Simulation summary

amorphous In-Zn-O with In:Zn = 1:2, Zn atom (bonded to 4 O at 1.96 to 1.99 Å), undefected host, quenched structure no. 6 | HSE06 on r2SCAN geometries (remark: such values missed their lab check; a learned potential made the glass) | ⁶⁷Zn NMR quadrupolar coupling parameter C_Q: -10.5 MHz
wurtzite ZnO, Ir_Zn, spin-polarized, total moment 0 μB at charge state +3 and 1 μB at charge state +2 | DD-r2SCAN | mass-weighted atomic displacement between the relaxed +3 and +2 charge states: 3.28 amu^½ Å | ΔR_max between charge states +3 and +2: 0.21 angstrom
bare MgO(100), reaction MgCl2(NMe3)* + NMe3(g) → MgCl2(NMe3)2* at a top Mg atom (originally bonded to 5 O), 1.41 nm² cell | ωB97M-V//r2SCAN+rVV10 (remark: not checked against measurements; a state may be metastable) | reaction energy for uptake of the ligand: -0.47 eV
single-layer GaInSeTe2 with the α-In2Se3 structure, layer sequence Te–Ga–Se–In–Te from the bottom, the polar form is the one with its fourfold metal below, lowest form kept from a search in a 1×1 cell, on the polar form's lattice, space group P3m1 | r2SCAN+rVV10 (remark: not checked against measurements; the gap closes away from the polar form, so it's sensitive to the k-mesh; only roughly relaxed, and may have returned to the polar or another known form) | relative energy with respect to the polar structure: 19.00 meV per 5-atom cell